Calculated properties

## arsenic vacancy near the interface between HfO₂ and Ga-terminated GaAs(001), 1.8 Å deep in GaAs, measured from interface 1 (upper cation-terminated (001) face of GaAs against HfO₂), 4 Ga neighbours
r2SCAN meta-GGA results
remark: one site in one model; one charge is only metastable; the same calculation in HSE06 missed its lab check
energy of the +3/+1 transition level relative to the valence-band edge of GaAs: -0.15 eV
energy of the +2/+1 transition level relative to the valence-band edge of GaAs: -0.42 eV

## interstitial O near the interface of orthorhombic Hf0.5Zr0.5O2(100) on amorphous SiO2, 0.1 Å into the orthorhombic Hf0.5Zr0.5O2 from interface 1, bonded to 2 Hf + 1 Zr at charge +1, bonded to 1 Hf + 1 Si + 1 Zr at charge -2
HSE06 hybrid DFT results
remark: one site in one model; a metastable level; the defect moves or rebonds away from this site; this method missed its lab check
thermodynamic transition level ε(-1/-2) relative to the valence band maximum of amorphous SiO₂: 2.12 eV
depth of the (-1/-2) defect level below the conduction band edge of amorphous SiO₂: 5.35 eV

## wurtzite GaN (P63mc), Sc on Ga's site next to Si on Ga's site, charge +1, atom: Si with 4 N at 1.75 to 1.79 Å, part of the defect
r2SCAN meta-GGA results
Si Bader charge q (ground state): 3.04 e

## InN (P63mc) with C on 6.25% of the In sites (2.0×10²¹ cm⁻³), periodic array of neutral dopants, at the undoped r2SCAN lattice, site symmetry m
r2SCAN meta-GGA results
remark: not checked against measurements; the host is distorted throughout the cell
relative change in lattice parameter c on relaxing the cell: -1.815 %
strain normal to the c axis if the cell were allowed to relax: -0.430 %
linear lattice dilation per unit dopant density: -4.45 Å³

## wurtzite AlN with Y on 16.7% of the cation sites, with the dopants confined to every second basal plane, stress-free, Al40Y8N48 cell, uniform polarization reversal through the layered hexagonal structure
r2SCAN+rVV10 results
V/N_cation at the transition state: 21.98 Å³
lattice parameter ratio c/a of the transition-state structure: 1.280
calculated Eg (at the transition state): 2.52 eV

## layered hexagonal (held flat) Al0.75Sc0.25N with O on 6.25% of the anion sites and compensating vacancies on 2.08% of the cation sites, clamped to the wurtzite phase's (0001) plane at +1% biaxial strain, one quasi-random Al35Sc12N45O3 cell
r2SCAN+rVV10 results
remark: not checked against measurements
unit-cell parameter a: 3.254 Å
unit-cell edge c: 4.415 Å

## bare MgO film surface, (100) orientation, reaction NH3 → NH2* + H* (dissociative adsorption), 1.41 nm² supercell
r2SCAN+rVV10 results
remark: this method missed its lab check on barriers; the products lie above the transition state; the saddle covers only part of the step; the saddle may be that of another motion
forward barrier from the beginning of the reaction path: 0.02 eV
relative energy of the transition state (zero = separated reactants): -0.30 eV

## InGaZnO₄ (P2/m), Ga_Zn-Oᵢ associate, ordered cations, spin moment of 0 μB in the +1 charge state and 1 μB in the 0 charge state, with the +1 state in a metastable geometry
r2SCAN meta-GGA results
remark: one charge is never the lowest (negative U); the pair isn't bound at some charges
configuration coordinate displacement ΔQ for the +1/0 transition: 6.50 amu^½ Å
largest atomic displacement between the +1 and 0 charge states: 1.00 Å

## Al₃Ir (P6₃/mmc), freestanding nanowire (growth direction [21̄1̄0], diameter 0.85 nm), modeled as a periodic Al₁₂Ir₄ cell of 16 atoms
RPBE on rescaled r2SCAN geometries results
remark: this method missed its lab check on elements' work functions; partly reconstructed from the ideal cut
work function: 3.95 eV

## the reaction Al(CH3)2Cl* → Al(CH3)2* + Cl* on Al-terminated Al3Ta(110) precovered with 5.7 I per nm², 1.4 nm² cell
harmonic transition-state theory on RPBE//rev-vdW-DF2 results
remark: the layer rearranges into a higher form than its reference, and a lower one may exist; may be too fast, as any rise to the separated fragments isn't counted
decadic logarithm of the forward rate coefficient in s⁻¹ at 200 °C: 5.0
decadic logarithm of the forward rate coefficient in s⁻¹ at 300 °C: 6.2
decadic logarithm of the forward rate coefficient in s⁻¹ at 400 °C: 7.1

## atomic B adsorbed on Rh(211) precovered with 11.2 B per nm², 1.78 nm² cell
r2SCAN+rVV10//rev-vdW-DF2 results
remark: the same calculation in rev-vdW-DF2 missed its lab check on clean surfaces; the slab's lower magnetic state isn't used; the clean surface's cell may differ in width
coverage-induced change in adsorption energy from the clean surface (positive if weaker): 1.00 eV

## diamond cubic Si, Te_Si-Fᵢ associate, 0 charge state, S = 1/2, near-C3v symmetry
HSE06 hybrid DFT results
remark: the cell is far too small for this state; sensitive to the k-mesh
total net spin on fluorine atoms: 0.00 electrons
total net spin on silicon atoms: 0.97 electrons
total net spin on tellurium atoms: 0.03 electrons

## atomic F adsorbed on Si-terminated MnP-type RhSi(011) (axes b < a < c) precovered with 7.6 F per nm², supercell area of 1.58 nm²
optB88-vdW//rev-vdW-DF2 results
remark: the same calculation in rev-vdW-DF2 missed its lab check on clean surfaces; the surface itself rearranges; the layer rearranges into a higher form than its reference, and a lower one may exist; an adsorbed state may be short-lived; the search may have missed a lower arrangement of the layer
Ead (negative = bound): -5.06 eV
coverage-induced change in adsorption energy from the clean surface (positive if weaker): 0.43 eV

## vapor-phase conversion of RhCl(CO) into RhH(SH)Cl(CO) via H₂S oxidative addition
ωB97X-D3(BJ) results
ΔS‡ (298 K, 1 bar, singlet path, vs. separated reactants): -143.6 J/(mol K)
ZPE contribution to ΔH‡ relative to the separated reactants on the singlet surface: 4.2 kJ/mol

## the aqueous cleavage of the Ti-N bond of Ti(OH)3-NHTi(OH)3 (a cluster model of the oxidised surface of a nitride of Ti) by HF2⁻, 3 further explicit waters, etchant at 1 mol/L, a path on which the metal first binds the new group
LC-ωPBE-D3(BJ)/SMD//B3LYP-D4 results
remark: this method missed its lab check; the metal has fewer neighbors than in many solids, so may react far more easily than its film; the metal may hold too few waters; ωB97M-V's barriers on metals are below measured ones; forms with a further bridge, which can be much lower, were left out
free energy of activation ΔG_act (25 °C, max. rise from reactants or any prior minimum): 21.8 kJ/mol
log10 of the per-bond transition state theory rate in s⁻¹ at 25 °C in 1 M etchant: 9.0

## oxygen vacancy close to the interface between amorphous Al₂O₃ and (2̄01) β-Ga₂O₃, distance to interface 1 = 5.0 Å, in a-Al₂O₃, Al coordination number 3
TASK results
remark: one site in one model; a lower structure may be missing; the same calculation in HSE06 missed its lab check
effective Hubbard correlation energy U of the defect at charge +1: -1.10 eV

## initially bare Mo(100), then modified (added N: 2.5 per nm²), recoil ejection of N from the surface, kick along the outward normal to the N atom, which has 5 N-Mo bonds to the surface and is outermost, 0.79 nm² cell at 0 K
r2SCAN meta-GGA results
remark: this method missed its lab check on differences between elements' cohesive energies; r2SCAN probably overstates the slab's magnetism
neutral N removal energy at frozen geometry: 7.66 eV

## α-Ge, Ta_Ge, at the measured lattice, charge -1, spin 1, about Td symmetry, nucleus: Ge with 4 Ge at 2.44 to 2.45 Å, 4.03 Å from the atom with the most spin, mean of 12 alike
r2SCAN on HSE06 geometries results
remark: the isotropic part lacks core polarization
a_iso(⁷³Ge): -11.7 MHz
⁷³Ge dipolar hyperfine constant T (A∥ = a_iso + 2T): -0.35 MHz

## 4H-SiC, C_Si-Cl_C associate, hk configuration, C(h) and Si(k) sites, total magnetic moment 1 μ_B for q = 0 and 0 μ_B for q = -1
DD-r2SCAN results
remark: the same atoms are lower as another defect; depends on the cell's size
configuration coordinate displacement ΔQ for the 0/-1 transition: 1.05 amu^½ Å
largest atomic displacement between the 0 and -1 charge states: 0.14 Å

## sphalerite-structure Al₀.₆₇Sc₀.₃₃N:(Zn,Ti) with 8.33 at.% Zn and 8.33 at.% Ti relative to all cations, σ = 0, single SQS configuration, Al₂₄Sc₁₆Ti₄Zn₄N₄₈
r2SCAN meta-GGA results
remark: the same calculation in HSE06 missed its lab check
calculated Eg (counting any defect levels): 2.17 eV

## α-quartz GeO₂ (P3₁21), Inᵢ, in the most stable geometry along its diffusion pathway
DFT (PBEsol) results
remark: a rival form or path lies close; not checked against measurements
lowest eigenvalue of the elastic dipole tensor in charge state +3, with the Fermi level at the VBM (positive for lattice expansion): -2.0 eV
intermediate principal component of the defect elastic dipole in charge state +3, Fermi energy at the valence-band maximum, positive for a defect that expands the host: 3.7 eV
highest principal component of the elastic dipole tensor, P_max (charge state +3, Fermi level at the valence band maximum, positive for expansion of the host): 5.0 eV

## amorphous HfO₂ surface at a coverage of 6.7 F atoms per nm², C atom (bonded to 3 H and Si; one of 6 alike) of intact adsorbed SiMe3(NHSiMe3), surface coverage 0.84 nm⁻²
PBEsol ΔSCF on r2SCAN+rVV10 geometries results
remark: not checked against measurements; one small patch, and a learned potential made the glass; the surface is metastable, as it has a lower form
core-level C 1s binding-energy shift (relative to C bonded to 3 H and Si in gaseous SiMe3(NHSiMe3)): 0.20 eV

## non-crystalline In–Ga–Zn oxide with [In]:[Ga]:[Zn] = 4:1:1, O atom (bonded to 3 In and 1 Zn; to 2 In and 1 Zn without the defect; 3.71 Å from the defect) at an O vacancy with one H 3.6 Å away (charge -1; as H on metal; the missing O was bonded to 2 In, 1 Ga and 1 Zn; the metals nearest to the vacant site are Zn at 1.8 Å, In at 1.8 Å, Zn at 2.5 Å, In at 2.7 Å and In at 3.5 Å)
LAK on r2SCAN geometries results
remark: such values missed their lab check; a learned potential made the glass; it may ionize in a larger cell; metals trap two of the electrons, and in HSE06 such forms are almost never as stable as charge +1
C_Q (e²qQ/h) of ¹⁷O: -3.04 MHz

## interstitial fluorine in amorphous indium gallium oxide (In:Ga = 1:2), fluoride-type F with bonds of 1.98 Å to Ga and of 2.17 and 2.29 Å to In, defect in the -1 state
r2SCAN meta-GGA results
remark: a learned potential made the glass
highest harmonic frequency from a partial Hessian of the defect atoms only: 440 cm^-1
net atomic charge of that F from Bader analysis: -0.80 e

## N_O defect in a-In-Ga-O (In/Ga = 1/5), Fermi level at the conduction-band minimum, relative to ½N₂ and ½O₂
r2SCAN meta-GGA results
remark: a learned potential made the glass; not checked against measurements, and a related check on crystals missed
site-to-site standard deviation of the formation energy in charge state +1: 0.54 eV
site-to-site standard deviation of the formation energy in charge state -1: 0.39 eV

## (0001)-oriented LaF₃ surface, reaction La(SCH3)* + F* + CH3SH(g) → La(SCH3)2* + HF(g) at a top La atom (originally bonded to 9 F), 1.33 nm² supercell
r2SCAN+rVV10 results
remark: not checked against measurements
reaction energy of the ligand uptake step: 0.67 eV

## Al₃Ti (I4/mmm), freestanding nanowire (growth direction [110], diameter 0.94 nm), D0₂₂ structure, 24 atoms per repeat, Al₁₈Ti₆
r2SCAN meta-GGA results
remark: magnetic here, unlike the bulk, perhaps spuriously
average relaxation-induced bond strain with respect to the ideal as-cut geometry: -1.3 %
greatest width of the nanowire between atomic centres: 8.0 Å

## wurtzite AlN, Ca_Al-V_Al associate, total magnetization (μB): 2 for q = +2, 1 for q = +1
HISS results
remark: the same atoms are lower as another defect; such values missed their lab check
Eem for electron capture at q = +2 (vertical, if radiative): 4.49 eV
vertical optical transition energy for electron ionization at q = +1: 6.28 eV
vertical emission energy for radiative hole capture at charge state +1: 0.33 eV
vertical photoionisation energy for hole release from charge state +2: 2.13 eV

## gaseous S2F2, name: disulfur difluoride
G0W0@ωB97X-D3(BJ)//ωB97X-D3(BJ) results
ionisation energy of occupied level 1, counted from the highest, degenerate levels grouped: 10.9 eV
ionisation energy of occupied level 2, counted from the highest, degenerate levels grouped: 11.2 eV
ionisation energy of occupied level 3, counted from the highest, degenerate levels grouped: 12.9 eV
ionisation energy of occupied level 4, counted from the highest, degenerate levels grouped: 15.4 eV
ionisation energy of occupied level 5, counted from the highest, degenerate levels grouped: 16.2 eV
ionisation energy of occupied level 6, counted from the highest, degenerate levels grouped: 16.9 eV

## LaAlO₃ with an amorphous structure, reaction La-O + H2 → La-H + H-O of one molecule with one La-O bond, at a representative 2.5 Å La–O bond, with the attacked La coordinated by 8 O, and the leaving O by 1 Al and 3 La at 92°, 98° and 104° to that bond
r2SCAN on r2SCAN+rVV10 geometries results
remark: barely checked against measurements; a learned potential made the glass; other bonds change too; probably about 0.2 eV too low, to judge by coupled cluster on molecules; the search is unsure in glasses with a metal; leaves out any barrier to the bond's final parting; includes a lasting rearrangement of the glass
ΔE‡ (relative to the separated gas molecule and glass): 1.96 eV

## O vacancy with added 2 H near the interface of SiO2 on Si(001) (model 2), 1.4 Å from interface 1 on the amorphous SiO₂ side
HISS results
remark: one site in one model; not checked against measurements
passivation energy gain relative to 2 free H atoms (positive = bound), for charge 0 both with and without the added atoms: 5.20 eV
energy released on binding 2 free H atoms, EF = E_VBM of Si: 5.20 eV
energy gained on binding 2 isolated hydrogen atoms, Fermi level at mid-gap of Si: 5.20 eV
Eb relative to 2 isolated H atoms (Eb > 0 if bound), EF at the conduction band minimum of Si: 5.20 eV

## Ti_Si at the (101) twin boundary of MnP-type NiSi, most compressed Si substitutional site, solute coverage 1/1.01 nm⁻²
r2SCAN meta-GGA results
remark: not checked against measurements
solute binding energy relative to a substitutional site in bulk NiSi, negative if bound: -0.25 eV